Computed values

According to r2SCAN molecular dynamics, the Al recoil in aluminum arsenide (AlAs) (F-43m, No. 216) (one 10.9 eV recoil event along [0.27 -0.77 1] in a 144-atom cell at 0 K, 4-fold coordinated by As, launched 48° from the vector to a bonded neighbour, initial line of flight passing 1.0 Å from the Al atom 3.9 Å ahead) has a recoil atom kinetic energy after 405.04 fs of 0.25 eV. At the r2SCAN molecular dynamics level, the Sb recoil in antimony telluride (Sb2Te3) (tetradymite structure, recoiling atom with 6 Te bonds, 140-atom supercell, 0 K, at the r2SCAN+rVV10 lattice, PKA moving along [-0.84 1 -0.16 -0.28], 14° from the nearest bond, trajectory line 0.8 Å from the Te atom 3.1 Å ahead, single trajectory, PKA energy 10.9 eV) shows a recoil atom kinetic energy after 863.25 fs of 0.05 eV.